* CuGaS2–45% CuGaSe2 solid solution with 10^16 cm⁻³ Zn doping, grown at 950 °C (Cu share 1, anion share 1): our DFT code (r2SCAN) supersaturation expressed as a chemical potential difference -1.33 eV
* Zn-doped GaSb (10^17.6 cm⁻³) grown at 500 °C with an anion share of 0.55: HSE (33% exact exchange) defect and phase energies with PBEsol corrections in mass action supersaturation expressed as a chemical potential difference -0.988 eV
* Zn-doped CuGaSe2 (10^16 cm⁻³) grown at 950 °C with an anion share of 1 and a Cu share of 1: VASP (PBEsol) supersaturation expressed as a chemical potential difference -1.45 eV
* (Mg, Ag)-codoped CuAlO2 (10^20.59 and 10^17.4 cm⁻³, respectively) grown at 1100 °C and a hydrogen partial pressure of 10^−0.5 bar with anion share 0.6 and copper share 1: VASP (PBEsol with hybrid band edges) (remark: hydrogen from H2 or its compound with the anion, whichever gives it the lower chemical potential) supersaturation expressed as a chemical potential difference -0.152 eV
* GaSe doped to 10^17.6 atoms/cm³ with zinc and to 10^18.7 atoms/cm³ with tin (grown at 350 °C, anion share 0.75): our DFT code (r2SCAN) supersaturation expressed as a chemical potential difference 0.920 eV
* P-doped ZnTe (10^18.25 cm⁻³) grown at 550 °C with an anion share of 0.6: HSE (33% exact exchange) defect and phase energies in mass action supersaturation expressed as a chemical potential difference 0.165 eV
* Ga-doped 4H-SiC (10^20.15 cm⁻³) grown at 1600 °C with an anion share of 1: VASP (PBEsol with hybrid band edges) supersaturation expressed as a chemical potential difference 1.10 eV
* GaAs–GaSb alloy (8% GaSb) doped with Zn to 10^19.35 cm⁻³, grown at 500 °C, anion share 0.6 and a hydrogen partial pressure of 10^−1 bar, with a post-growth anneal at 400 °C: HSE (33% exact exchange) defect and phase energies with PBEsol corrections in mass action supersaturation expressed as a chemical potential difference -0.0243 eV
* P-doped ZnTe (10^19.8 cm⁻³) grown at 1000 °C with an anion share of 0.3: HSE (33% exact exchange) defect and phase energies in mass action supersaturation expressed as a chemical potential difference 0.123 eV